Calculated properties

GGA-PBEsol predicts that rhombohedral LiNb<sub>2</sub>AgO<sub>6</sub> (R32, #155) (+2% uniaxial strain along [0001], other dimensions held) has a mean distance to the nearest neighbour of 2.033 Å, a shortest distance from Nb to its first shell of neighbours of 1.990 Å and a longest distance from Nb to its first shell of neighbours of 2.004 Å. rev-vdW-DF2 gives Ga2Se2Te (R3m) (on the lattice of Sb2Se2Te) a mean distance to the nearest neighbour of 2.752 Å and a mean distance from the Ga site to its 6 nearest neighbours of 2.835 Å. GGA-PBEsol gives rutile GeO<sub>2</sub> (+4.5% shear strain between [100] and [001]) a mean distance to the nearest neighbour of 1.863 Å, a shortest distance from O to its first shell of neighbours of 1.863 Å and a longest distance from O to its first shell of neighbours of 1.916 Å. r²SCAN gives Ti<sub>2</sub>CSn MAX phase (+1.5% shear strain between [11-20] and [1-100]) a mean distance to the nearest neighbour of 2.337 Å, a shortest distance from Ti to its first shell of neighbours of 2.133 Å and a longest distance from Ti to its first shell of neighbours of 2.152 Å. GGA-PBE gives an atomically thin sheet of ZrS<sub>2</sub> (+1.5% uniaxial strain along a shortest lattice vector) a mean distance to the nearest neighbour of 2.570 Å, a height between the outermost atoms of 2.878 Å, a shortest distance from Zr to its first shell of neighbours of 2.570 Å, a longest distance from Zr to its first shell of neighbours of 2.583 Å and a transverse strain in the plane of -0.295 %. GGA-PBEsol gives monoclinic CoNiSi<sub>2</sub> (P2<sub>1</sub>, #4) (on the lattice of RuNiSi2) a mean distance to the nearest neighbour of 2.373 Å and a mean distance from the Co site to its 13 nearest neighbours of 2.618 Å. GGA-PBEsol gives orthorhombic HfO<sub>2</sub> (Pca2<sub>1</sub>, #29) (+1.5% shear strain between [100] and [010]) a mean distance to the nearest neighbour of 2.061 Å, a shortest distance from O to its first shell of neighbours of 2.028 Å and a longest distance from O to its first shell of neighbours of 2.235 Å. GGA-PBEsol predicts that trigonal CuZnO<sub>2</sub> (P3m1, #156) has a mean distance to the nearest neighbour of 1.937 Å, a lattice constant a of 3.178 Å, a lattice constant c of 5.252 Å and a mean distance from the Cu site to its 4 nearest neighbours of 1.951 Å. GGA-PBEsol predicts that orthorhombic La<sub>2</sub>PtAu (Amm2, #38) (+1.2% shear strain between [010] and [100]) has a mean distance to the nearest neighbour of 3.040 Å, a shortest distance from Pt to its first shell of neighbours of 3.033 Å and a longest distance from Pt to its first shell of neighbours of 3.235 Å. GGA-PBE predicts that rhombohedral GaAlO<sub>3</sub> (R3c, #161) (+1.6% biaxial strain in the (0001) plane, other dimensions held) has a mean distance to the nearest neighbour of 1.924 Å, a shortest distance from Ga to its first shell of neighbours of 1.960 Å and a longest distance from Ga to its first shell of neighbours of 2.138 Å. GGA-PBEsol predicts that Zn2GeO4 (I-42d) (on the lattice of Zn2SiO4) has a mean distance to the nearest neighbour of 1.810 Å and a mean distance from the Ge site to its 4 nearest neighbours of 1.759 Å. GGA-PBEsol predicts that rhombohedral Li<sub>2</sub>TaNbO<sub>6</sub> (R-3, #148) (-4.5% biaxial strain in the (0001) plane, other dimensions held) has a mean distance to the nearest neighbour of 1.883 Å, a shortest distance from Li to its first shell of neighbours of 1.865 Å and a longest distance from Li to its first shell of neighbours of 1.865 Å. r²SCAN gives orthorhombic MgZrTiO<sub>5</sub> (Amm2, #38) (+1.5% shear strain between [100] and [010]) a mean distance to the nearest neighbour of 1.961 Å, a shortest distance from Ti to its first shell of neighbours of 1.808 Å and a longest distance from Ti to its first shell of neighbours of 2.172 Å. GGA-PBEsol predicts that tetragonal TiSiO<sub>4</sub> (I-4, #82) (on the lattice of GeSiO4) has a mean distance to the nearest neighbour of 1.655 Å and a mean distance from the Ti site to its 4 nearest neighbours of 1.799 Å. GGA-PBEsol gives a sheet of TiS2 (on the lattice of TiSe2) a mean distance to the nearest neighbour of 2.428 Å, a height between the outermost atoms of 2.757 Å and a mean distance from the S site to its 3 nearest neighbours of 2.428 Å. rev-vdW-DF2 predicts that Fe2PCl (P4mm) (+2% uniaxial strain along [110], other dimensions held) has a mean distance to the nearest neighbour of 2.314 Å, a shortest distance from P to its first shell of neighbours of 2.283 Å and a longest distance from P to its first shell of neighbours of 2.283 Å.